{"formula": "Na2Si2O5 with an amorphous structure", "case": "reaction Na-O + NH3 → Na-NH2 + H-O of one molecule with one Na-O bond, at one 2.28 Å bond picked as typical, with the attacked Na bonded to 5 O, and the leaving O to 1 Si and 3 Na at angles of 86°, 99° and 134° to the bond, at the transition state", "xc": "r²SCAN+rVV10", "remark": "a learned potential made the glass; other bonds change too", "Bader charge on the attacked Na atom [e]": 0.90, "atoms-in-molecules (AIM) net charge of the leaving oxygen [e]": -1.52, "net atomic charge of the molecule's N from Bader analysis [e]": -1.47, "net Bader charge on the transferring H [e]": 0.66}